First-principles data

Q: What does HSE06 on r2SCAN geometries give for an O atom (bonded to 2 In and 2 Zn; 3.11 Å from the defect) at interstitial H (charge +1; as a hydroxyl; nearest metals In at 2.6 Å, Zn at 2.6 Å, Ga at 2.7 Å, In at 2.8 Å and Zn at 2.8 Å) in amorphous InGaZnO4 of low density (5.24 g/cm³) (remark: such values missed their lab check; a learned potential made the glass)?
A: The ¹⁷O quadrupolar coupling constant C_Q is -3.88 MHz.